[r2SCAN] LaBiFe2O6 (P4/mmm): density of states within about 0.2 eV of the Fermi energy = 0.354 states/eV per atom, spin polarisation of the electronic states near the Fermi level = -48.21 %, maximum site-projected spin moment = 3.374 μB